Task: estimate the r²SCAN result for K2SnHfSe4 [Imma].
Answer: ΔEf -1.26 eV per atom